Simulation summary

| formula | symmetry | theory | mean distance from the N site to its 6 nearest neighbours [Å] |
|---|---|---|---|
| In5PN2Sb2 | C2/m | DFT-PBEsol | 2.458 |